Simulation summary

With PBEsol, we obtain for orthorhombic BaSi2 (under uniaxial strain of +1.5% in the [001] direction) a strain energy per atom of 0.988 meV/atom and a tension-positive uniaxial stress of 0.754 GPa.
With Stillinger-Weber (force field), we obtain for CdHgZn2Te4 (Cm) (-1% uniaxial strain along [100]) a strain energy per atom of 0.533 meV/atom and a tension-positive uniaxial stress of -0.541 GPa.